First-principles data

P21/c-ZrO$_{2}$, ε$_{xx}$ = ε$_{yy}$ = 0% referred to the polar phase's (001) plane, this phase's own lowest-energy orientation by RPA@r2SCAN on r2SCAN+rVV10 geometries (remark: not checked against measurements) -> energy relative to the polar orthorhombic Pca2_1 film -34.1 meV per formula unit
polar orthorhombic (Pca21) Hf0.5Zr0.5O2 with Ti on 6.25% of the cation sites, clamped to the polar phase's (001) plane at 0% biaxial strain, in its own lowest orientation, one quasi-random Hf15Zr15Ti2O64 cell by r2SCAN (remark: not checked against measurements) -> energy relative to the polar orthorhombic Pca2_1 film 0.0 meV per formula unit
monoclinic (P21/c) Hf0.5Zr0.5O2 with Sc on 6.25% of the cation sites and compensating vacancies on 1.56% of the O sites, clamped to the polar phase's (111) plane at 0% biaxial strain, in its own lowest orientation, one quasi-random Hf15Zr15Sc2O63 cell by r2SCAN+rVV10 (remark: not checked against measurements; the monoclinic phase is strongly distorted) -> energy relative to the polar orthorhombic Pca2_1 film 43.3 meV per formula unit
Ce-doped tetragonal Hf$_{0.5}$Zr$_{0.5}$O$_{2}$ (P42/nmc) with 6.25% of the cation sites substituted, in-plane cell vectors of the polar phase's (001) plane scaled by 0% biaxial strain, own orientation of lowest energy, one special quasi-random Hf$_{15}$Zr$_{15}$Ce$_{2}$O$_{64}$ cell by PBEsol (remark: the same calculation in r2SCAN+rVV10 missed its lab check) -> energy relative to the polar orthorhombic Pca2_1 film 43.7 meV per formula unit
antipolar orthorhombic (Pbca) HfO2, clamped to the polar phase's (101) plane at -1% biaxial strain, in its own lowest orientation by HSE06 on r2SCAN+rVV10 geometries (remark: not checked against measurements) -> energy relative to the polar orthorhombic Pca2_1 film -19.3 meV per formula unit
tetragonal (P42/nmc) ZrO2 with Mg on 3.12% of the cation sites and compensating vacancies on 1.56% of the O sites, clamped to the polar phase's (111) plane at +2% biaxial strain, in its own lowest orientation, one quasi-random Zr31MgO63 cell by PBEsol (remark: the same calculation in r2SCAN+rVV10 missed its lab check; the tetragonal cell is distorted, and is tetragonal only on average) -> energy relative to the polar orthorhombic Pca2_1 film 3.7 meV per formula unit
Ge-doped polar orthorhombic ZrO$_{2}$ (Pca2₁) with Ge on 6.25% of cation sites, in-plane cell vectors of the polar phase's (001) plane scaled by +1% biaxial strain, own orientation of lowest energy, one special quasi-random Zr$_{30}$Ge$_{2}$O$_{64}$ cell by r2SCAN (remark: not checked against measurements) -> energy relative to the polar orthorhombic Pca2_1 film -4.3 meV per formula unit
polar orthorhombic (Pca21) ZrO2 with Sr on 3.12% of the cation sites and compensating vacancies on 1.56% of the O sites, clamped to the polar phase's (111) plane at -1% biaxial strain, in its own lowest orientation, one quasi-random Zr31SrO63 cell by PBEsol (remark: not checked against measurements) -> energy relative to the polar orthorhombic Pca2_1 film 0.0 meV per formula unit
polar Pca2₁ HfO$_{2}$ containing Sr on 3.12% of cation sites together with compensating O-site vacancies on 1.56% of O sites, in-plane cell vectors of the polar phase's (111) plane scaled by -3% biaxial strain, own orientation of lowest energy, one special quasi-random Hf$_{31}$SrO$_{63}$ cell by LDA (remark: not checked against measurements) -> energy relative to the polar orthorhombic Pca2_1 film -0.3 meV per formula unit
Ba-substituted m-phase ZrO$_{2}$ (P21/c) with a Ba cation fraction of 3.12% and a compensating O-vacancy fraction of 1.56%, in-plane cell vectors of the polar phase's (001) plane scaled by +2% biaxial strain, own orientation of lowest energy, one special quasi-random Zr$_{31}$BaO$_{63}$ cell by r2SCAN+rVV10 (remark: not checked against measurements) -> energy relative to the polar orthorhombic Pca2_1 film -43.3 meV per formula unit
monoclinic (P21/c) HfO2 with Al on 6.25% of the cation sites and compensating vacancies on 1.56% of the O sites, clamped to the polar phase's (001) plane at -3% biaxial strain, in its own lowest orientation, one quasi-random Hf30Al2O63 cell by r2SCAN+rVV10 (remark: not checked against measurements) -> energy relative to the polar orthorhombic Pca2_1 film -37.0 meV per formula unit
t-Hf$_{0.5}$Zr$_{0.5}$O$_{2}$ (P42/nmc), in-plane cell vectors of the polar phase's (111) plane scaled by -3% biaxial strain, own orientation of lowest energy, one special quasi-random Hf$_{16}$Zr$_{16}$O$_{64}$ cell by PBEsol (remark: the same calculation in r2SCAN+rVV10 missed its lab check; the tetragonal cell is distorted, and is tetragonal only on average) -> energy relative to the polar orthorhombic Pca2_1 film -30.9 meV per formula unit
polar Pca2₁ ZrO$_{2}$ containing Al on 6.25% of cation sites together with compensating O-site vacancies on 1.56% of O sites, in-plane cell vectors of the polar phase's (111) plane scaled by +2% biaxial strain, own orientation of lowest energy, one special quasi-random Zr$_{30}$Al$_{2}$O$_{63}$ cell by PBEsol (remark: not checked against measurements; the polar phase is strongly distorted; the best-oriented polar phase is strongly distorted) -> energy relative to the polar orthorhombic Pca2_1 film 0.0 meV per formula unit
polar Pca2₁ HfO$_{2}$ containing Ba on 3.12% of cation sites together with compensating O-site vacancies on 1.56% of O sites, in-plane cell vectors of the polar phase's (001) plane scaled by +1% biaxial strain, own orientation of lowest energy, one special quasi-random Hf$_{31}$BaO$_{63}$ cell by r2SCAN+rVV10 (remark: not checked against measurements) -> energy relative to the polar orthorhombic Pca2_1 film -5.8 meV per formula unit
Y-substituted m-phase Hf$_{0.5}$Zr$_{0.5}$O$_{2}$ (P21/c) with an Y cation fraction of 6.25% and a compensating O-vacancy fraction of 1.56%, in-plane cell vectors of the polar phase's (001) plane scaled by +3% biaxial strain, own orientation of lowest energy, one special quasi-random Hf$_{15}$Zr$_{15}$Y$_{2}$O$_{63}$ cell by LDA (remark: not checked against measurements) -> energy relative to the polar orthorhombic Pca2_1 film -100.4 meV per formula unit
polar Pca2₁ Hf$_{0.5}$Zr$_{0.5}$O$_{2}$ containing Gd on 6.25% of cation sites together with compensating O-site vacancies on 1.56% of O sites, in-plane cell vectors of the polar phase's (001) plane scaled by +1% biaxial strain, own orientation of lowest energy, one special quasi-random Hf$_{15}$Zr$_{15}$Gd$_{2}$O$_{63}$ cell by PBEsol (remark: not checked against measurements) -> energy relative to the polar orthorhombic Pca2_1 film -5.1 meV per formula unit